With r2SCAN+rVV10, we obtain for a single Cu adatom on Ag(110) a shortest interatomic distance to Ag at the top of the lowest hopping barrier of 2.48 Å, a height h at the TS of the most favorable hop, above the top atom of the clean surface of 0.90 Å, a QTAIM (Bader) charge at the saddle point of the lowest-barrier hop of 0.05 e and a magnitude of the adatom's Hirshfeld magnetic moment (spin only) at the easiest hop's transition state of 0.00 Bohr magnetons.